First-principles data

Within DSH, rhombohedral CaIn2SnO6 (space group R-3, no. 148) is found to have a calculated minimum direct energy gap of 5.197 eV.

Within GGA-PBEsol, a two-dimensional crystal of NbMoS4 (strained +2% along both in-plane axes) is found to have an electron work function of 6.1 eV.